First-principles data

Task: estimate the r²SCAN result for Ag<sub>5</sub>Ir<sub>2</sub>La<sub>4</sub> (P2/m).
Answer: mean Bader charge (La) 1.45 e, mean Bader charge (Ir) -1.44 e and mean Bader charge (Ag) -0.58 e

Q: What does r2SCAN+U give for CeCrF5 (C2/c)?
A: The hole mass (along c) is 8.1 m_e and the hole mass (along b) is 18 m_e.